DFT results

With WC, we obtain for Zn6SiGe2O12 in P1 (remark: doubtful: it includes the strain energy of another functional's geometry) an energy of mixing from Zn2SiO4 and Zn2GeO4 in the R-3 structure of 3.142 meV/atom.